Calculated properties

compound & space group & case & functional & result \\
\hline
antifluorite dimagnesium stannide (1 1 1) surface & - & 7.8 Å thick & PBEsol & electron affinity (EA) 3.11 eV \\
cadmium mercury telluride CdHg$_{5}$Te$_{6}$ & P31m & neutral Va$_{Hg}$ defect (site 1 of 2), 36-site supercell & PBEsol & calculated E$_{gap}$ (HOMO-LUMO) 0.000 eV \\